Simulation summary

Calculations on Hf2ZrS4Te2 in C2/m with HSE06+D3 yield a theoretical energy band gap of 0.48 eV.